{"formula": "K2MnSe2", "sg": "Ibam", "case": "neutral K interstitial, 30-atom cell", "xc": "DFT-PBEsol", "remark": "not the ground state", "total spin magnetic moment of the cell [μB]": 29, "largest local magnetic moment (spin contribution) [μB]": 4.153}
{"formula": "InN", "sg": "F-43m", "xc": "DFT-HSE06", "calculated largest spacing between adjacent energy levels near the Fermi level [eV]": 0.563, "calculated E_gap (HOMO-LUMO) [eV]": 0.563, "experimental value": "band gap 0.61 eV (zincblende, direct)"}
{"formula": "Zr4InTe8", "sg": "R-3m", "case": "neutral C interstitial, 26-atom cell, from the pure elements", "xc": "optB88-vdW", "remark": "doubtful: it includes the strain energy of another functional's geometry", "formation energy E_f [eV]": 1.5}
{"formula": "SiS2", "sg": "P21/c", "case": "Se substituting for Si, 1 in 12", "xc": "DD-PBE0", "calculated largest spacing between adjacent energy levels near the Fermi level [eV]": 3.231, "calculated E_gap (HOMO-LUMO) [eV]": 3.231}
{"formula": "CaMg5Al2", "sg": "C2/m", "xc": "DFT-PBEsol", "density of states within about 0.4 eV of the Fermi energy [states/eV per atom]": 0.384}
{"formula": "Zn4SSe3", "sg": "Cm", "case": "(010) face, 9.8 Å film", "xc": "DFT-HSE06", "calculated band-gap energy [eV]": 2.9}
{"formula": "Fe2Co3", "sg": "R-3m", "xc": "optPBE-vdW", "remark": "not the ground state; doubtful: it includes the strain energy of another functional's geometry", "heat of formation [eV per atom]": 0.1}
{"formula": "MgSnSi2O6", "case": "neutral Mg_Si in a sheet, 30-atom cell, from the pure elements", "xc": "DFT-r2SCAN", "remark": "doubtful: two programs disagree under PBEsol", "formation energy E_f [eV]": 5.2}
{"formula": "In6Te3SeS4", "sg": "P1", "xc": "DFT (LDA)", "remark": "doubtful: it includes the strain energy of another functional's geometry", "enthalpy of mixing ΔH_mix from the C2/m end members In3Se2S2 and In3Te2S2 [meV atom⁻¹]": 1.514}
{"formula": "MgLi2SiSTe3", "sg": "Cm", "xc": "PET-OMAD-S+D3(BJ) (machine-learned potential)", "heat of formation [eV per atom]": -0.7}
{"formula": "LaAgCdP2", "sg": "P3m1", "case": "Co_Ag, 1 in 9", "xc": "DFT-r2SCAN", "total spin magnetic moment of the cell [μB]": 2, "largest local magnetic moment (spin contribution) [μB]": 1.881}
{"formula": "ErNiAl", "sg": "P-62m", "case": "(10-10) face, 6.0 Å film", "xc": "BEEF-vdW", "electron work function [eV]": 3.1}
{"formula": "Mg3Nb6O11", "sg": "P-3m1", "case": "W_Mg (6-fold site), 1 in 6", "xc": "vdW-DF2", "total spin magnetic moment of the cell [μB]": 1.997, "largest local magnetic moment (spin contribution) [μB]": 1.220}
{"formula": "stannite-type Cu2ZnGeTe4", "xc": "B1WC", "remark": "doubtful", "calculated largest spacing between adjacent energy levels near the Fermi level [eV]": 0.452, "calculated E_gap (HOMO-LUMO) [eV]": 0.452}
{"formula": "ScWF6", "sg": "Fm-3m", "xc": "SCAN", "remark": "doubtful: a missing or small moment may come from starting with too little spin, or none", "density of states within about 0.4 eV of the Fermi energy [states/eV per atom]": 0.938}
{"formula": "Rb2OsF6", "sg": "Fm-3m", "xc": "DFT (LDA)", "remark": "doubtful: it includes the strain energy of another functional's geometry", "heat of formation [eV per atom]": -2.4}